Calculated properties

FeCa4O5 [No. 166]
functional: r²SCAN+rVV10
mass density: 3.86 g/cm³
decomposition energy (negative if stable): 70 meV per atom
cohesion energy: 5.66 eV atom⁻¹

K2Tl2Ni3Cl10 [I4/mmm]
functional: r²SCAN+U
mass density: 4.15 g/cm³
decomposition energy (negative if stable): 28 meV per atom

dilead trioxide [No. 173]
functional: r2SCAN meta-GGA
mass density: 7.80 g/cm³
decomposition energy (negative if stable): 173 meV per atom
cohesion energy: 3.76 eV atom⁻¹
expt.: Pb2O3 (P21/c): density 10.05 g/cm³ (298 K)

AlSc2O3N [No. 160]
functional: r2SCAN meta-GGA
mass density: 3.98 g/cm³
decomposition energy (negative if stable): 76 meV per atom
cohesion energy: 6.71 eV atom⁻¹

Sr3YFe4O12 [Amm2]
functional: r²SCAN+U
mass density: 5.25 g/cm³
decomposition energy (negative if stable): 83 meV per atom
DOS at E_F: 0.11 per eV per atom

rubidium cyanate [No. 99]
functional: r2SCAN meta-GGA
mass density: 2.77 g/cm³
cohesion energy: 5.06 eV atom⁻¹

bismuth oxyselenide [No. 139]
functional: r²SCAN+rVV10
mass density: 9.58 g/cm³
decomposition energy (negative if stable): -70 meV per atom
cohesion energy: 3.81 eV atom⁻¹

Y(CO3)(OH)·H2O [No. 4]
functional: r²SCAN+rVV10
mass density: 3.17 g/cm³
decomposition energy (negative if stable): 22 meV per atom
cohesion energy: 5.30 eV atom⁻¹

Li2NaBN2 [No. 58]
functional: r2SCAN meta-GGA
mass density: 2.03 g/cm³
decomposition energy (negative if stable): -24 meV per atom
cohesion energy: 4.21 eV atom⁻¹

NbPS [No. 71]
functional: DFT (PBE)
mass density: 5.27 g/cm³
decomposition energy (negative if stable): 58 meV per atom
cohesion energy: 5.36 eV atom⁻¹
DOS at E_F: 0.64 per eV per atom
expt.: density 5.29 g/cm³ (powder)

Lu3Ni3Bi4 [I-43d]
functional: r2SCAN meta-GGA
mass density: 11.65 g/cm³
decomposition energy (negative if stable): 107 meV per atom
cohesion energy: 4.12 eV atom⁻¹
DOS at E_F: 0.47 per eV per atom

WDyO4Cl [No. 12]
functional: r²SCAN+rVV10
mass density: 6.19 g/cm³
decomposition energy (negative if stable): 3 meV per atom

TlRbCs6O4 [No. 156]
functional: r²SCAN+rVV10
mass density: 5.16 g/cm³
cohesion energy: 2.77 eV atom⁻¹

CrMnBeO4 [No. 14]
functional: r²SCAN+U
mass density: 4.62 g/cm³

TmB2C2 [No. 127]
functional: DFT (PBE)
mass density: 7.21 g/cm³
decomposition energy (negative if stable): 8 meV per atom
DOS at E_F: 0.17 per eV per atom

C6N4Cl10 [No. 2]
functional: r²SCAN+rVV10
mass density: 1.92 g/cm³
cohesion energy: 3.85 eV atom⁻¹

CsAsO3 [No. 20]
functional: r2SCAN meta-GGA
mass density: 4.06 g/cm³
decomposition energy (negative if stable): 18 meV per atom
cohesion energy: 4.07 eV atom⁻¹

Mn3Ni2O8 [No. 212]
functional: r²SCAN+U
mass density: 5.09 g/cm³
decomposition energy (negative if stable): 101 meV per atom

CoTiSi [No. 189]
functional: r2SCAN meta-GGA
mass density: 5.81 g/cm³
decomposition energy (negative if stable): 22 meV per atom
cohesion energy: 5.43 eV atom⁻¹
DOS at E_F: 0.39 per eV per atom

disodium acetylide [No. 62]
functional: r2SCAN meta-GGA
mass density: 1.78 g/cm³
cohesion energy: 4.20 eV atom⁻¹
expt.: Na2C2 (I41/acd): density 1.575 g/cm³ (288 K)

LuRhZn [Pnma]
functional: r2SCAN meta-GGA
mass density: 10.68 g/cm³
decomposition energy (negative if stable): -43 meV per atom
cohesion energy: 4.52 eV atom⁻¹
DOS at E_F: 0.44 per eV per atom

PdMnF4 [No. 113]
functional: r²SCAN+U
mass density: 4.83 g/cm³
decomposition energy (negative if stable): 18 meV per atom

LiOsB [Fdd2]
functional: r2SCAN meta-GGA
mass density: 9.56 g/cm³
decomposition energy (negative if stable): -23 meV per atom
cohesion energy: 5.49 eV atom⁻¹
DOS at E_F: 0.19 per eV per atom

MoTi2 [No. 139]
functional: r2SCAN meta-GGA
mass density: 6.42 g/cm³
cohesion energy: 5.04 eV atom⁻¹
DOS at E_F: 1.216 per eV per atom